Crystal; Symmetry; Functional; Remark; Excess enthalpy over a mechanical mixture of Amm2 CaLaCoCu and Amm2 LiLaCoCu [meV atom⁻¹]
Li2CaLa3Co3Cu3; C2; r2SCAN meta-GGA; doubtful: the cell and its end members may not have kept one structure; 1.753